Simulation summary

With DFT-HSE06, we obtain for N on P's site next to a vacancy of In in zinc-blende InP (F-43m) (charge -2, spin 1/2, about Cs symmetry, nucleus: P with 4 In at 2.56 to 2.58 Å, 4.06 Å from the atom with the most spin, mean of 2 alike) (remark: the isotropic part lacks core polarization) an isotropic hfcc a(³¹P) of 35.9 MHz and a ³¹P anisotropic hyperfine coupling constant b (A∥ = a + 2b) of 14.6 MHz. With PBEsol on HSE06 geometries, we obtain for a Cr atom occupying a Ga lattice site in GaP (charge -2, spin 5/2, about Td symmetry, nucleus: P with 3 Ga at 2.31 Å and 1 Cr at 2.40 Å, 2.4 Å from the atom with the most spin, mean of 4 alike) (remark: the isotropic part lacks core polarization; in a test radical the isotropic part was over 25% off the all-electron value) an isotropic hfcc a(³¹P) of -30.3 MHz and a ³¹P anisotropic hyperfine coupling constant b (A∥ = a + 2b) of -0.25 MHz.